Tl₄In₂Cr₃HfTi₂Se₁₆ [P1̄, No. 2]
functional: DFT (r2SCAN)
cell volume per atom: 27.4 Å³/atom